1. SbI (C2/m, monoclinic): an independent-particle absorption spectrum (r2SCAN, shifted to HSE06's gap) optical absorption edge taken at α = 1 μm⁻¹ 1.34 eV, ion-clamped dielectric constant within the independent-particle approximation (IPA) 10.10, calculated energy of the absorption threshold above the fundamental gap 0.03 eV
2. NiNdAs (P6₃/mmc, hexagonal): DFT-r2SCAN density 7.87 g cm⁻³, ΔE vs. competing phases 40 meV per atom, DOS(E_F) 0.44 per eV per atom
3. Mo₂ZrScC₄ (P3̄m1, trigonal): DFT-PBEsol mean atomic volume 11 Å³ per atom
4. Zn2(AsO3)(OH) (P1): DFT-r2SCAN E_form -1.4 eV atom⁻¹
5. Li3BaCu2Si2 (R-3m): r2SCAN+rVV10 calculated E_gap 0.0 eV
6. CsAsF6 (R-3), gap: HSE06, wavelength: 150, thickness: 500: an independent-particle absorption spectrum (r2SCAN, shifted to HSE06's gap) Abbe number 101.4
7. chlorargyrite (AgCl): DFT-HSE06 calculated E_g^dir 4.62 eV [observed: smallest direct gap 5.15 eV]
8. LiNbF6 (R-3): r2SCAN+D4 density 3.45 g cm⁻³, ΔE vs. competing phases -83 meV per atom
9. PtNb₃ (Cm, monoclinic): r2SCAN, from the Fermi surface mean plasma energy ħω_p 2.06 eV
10. WScC₂ (P6₃/m, hexagonal): DFT-PBEsol mean atomic volume 11 Å³ per atom
11. cubic antiperovskite BiSr₃N: r2SCAN+rVV10 frequency of the lowest Γ-point optical mode 74 cm-1, wavenumber of the highest vibrational mode at the Brillouin zone center with TO–LO splitting 345 cm-1, mean polar phonon frequency 99 cm-1
12. Ru₂ScSi₂ (P4/nmm, tetragonal): DFT-r2SCAN E_form -0.7 eV atom⁻¹
13. AgSbS2 (Cmc21): r2SCAN+rVV10 (remark: without LO-TO splitting) highest optical phonon frequency at Γ 314 cm-1
14. Zr₄PSCl₄ (P3̄m1, trigonal): vdW-DF3-opt2 mean atomic volume 21 Å³ per atom
15. LuLa₇ (Fm3̄m, cubic): r2SCAN+rVV10 mean atomic volume 35 Å³ per atom
16. CaPbSb2Br4 (P3m1): r2SCAN+rVV10, averaged at 300 K avg. m_h* 4.14 m0
17. β-USi2 (P6/mmm): r2SCAN, for the best-conducting or the mean polarisation (remark: above a zero of ε1 at 0.88 eV that is too damped to count) first plasmon energy E_p (best-conducting or mean polarisation) 16.60 eV
18. ZnAc₂O₄ (Cmce, orthorhombic): DFT-r2SCAN net spin moment 0.0 μB/atom
19. Cu₃Ni₂Li₃ (P6̄2m, hexagonal): PET-OMat, Reuss's bound at 300 K (on a structure that the potential relaxed and DFT didn't) Reuss bulk modulus at room temperature from a machine-learning interatomic potential 70 GPa
20. CaBaGe (P4/nmm, tetragonal), temperature: 300, doping: 20: a constant relaxation time in r2SCAN with spin-orbit coupling S (n-type, 10²⁰ cm⁻³, 300 K, constant τ) -48 μV/K, S (p-type, 10²⁰ cm⁻³, 300 K, constant τ) 139 μV/K
21. Zn₃PoBr₄ (P1, triclinic): r2SCAN+rVV10 density 5.06 g cm⁻³, atomization energy per atom 2.47 eV atom⁻¹
22. PdCuH (P213): DFT-r2SCAN density 9.59 g cm⁻³, ΔE vs. competing phases 97 meV per atom, atomization energy per atom 3.44 eV atom⁻¹, DOS(E_F) 0.20 per eV per atom
23. stibnite (Sb₂S₃): r2SCAN+rVV10 static relative permittivity 68 [observed: static permittivity 15 (stibnite, in the basal plane, 298 K, at 1 kHz)]
24. TiLuNa₃O₅ (C2, monoclinic): the Bethe-Salpeter equation (on r2SCAN's bands) BSE-calculated electron–hole binding energy of the lowest-lying spin-singlet exciton 1.332 eV, energy of the first bright exciton relative to the lowest singlet exciton 313 meV, E(first non-dark singlet) − E(S_1) 120 meV, first bright exciton's total oscillator strength 0.13 per nm³, oscillator strength of the first bright exciton along its strongest polarization direction 0.4 per nm³, E(S_1) − E(T_1) 121.3 meV
25. YCuOS (P4/nmm): r2SCAN+rVV10 minimum optical vibrational frequency 58 cm-1, wavenumber of the highest vibrational mode at the Brillouin zone center with TO–LO splitting 606 cm-1, total hyperbolic bandwidth 305 cm-1
26. CeCs₂Br₆ (Fm3̄m, cubic): DFT-HSE06 calculated E_g^dir 2.66 eV
27. Hg6(PF6)Te4F3 (I4/m), gap: HSE06, wavelength: 589, thickness: 500: r2SCAN with spin-orbit coupling, by independent particles and with the shift to HSE06's gap, at 589 nm n(589 nm) with SOC (for ħω < direct E_g) 2.41, optical birefringence at λ = 589 nm (spin-orbit interaction included, provided ħω is below the direct bandgap) 0.026
28. Ga3Nb3Si2O13 (P-62m): DFT-r2SCAN mean atomic volume 13 Å³ per atom
29. GaAuLa (I4₁md, tetragonal): DFT-r2SCAN density 9.13 g cm⁻³, atomization energy per atom 4.24 eV atom⁻¹, DOS(E_F) 0.872 per eV per atom
30. NaBP₂O₇ (P1̄, triclinic): r2SCAN+rVV10 net spin moment 0.0 μB/atom
31. GaCuTe₂ (P4̄m2, tetragonal): DFT-r2SCAN density 5.90 g cm⁻³, ΔE vs. competing phases 8 meV per atom, atomization energy per atom 3.16 eV atom⁻¹ [observed: GaCuTe2 (I-42d): cohesive energy 3.239 eV per atom (heat of atomization); GaCuTe2 (chalcopyrite, I-42d): density 5.99 g/cm³]
32. ZrS3 (P21/m): r2SCAN+rVV10 mean atomic volume 21 Å³ per atom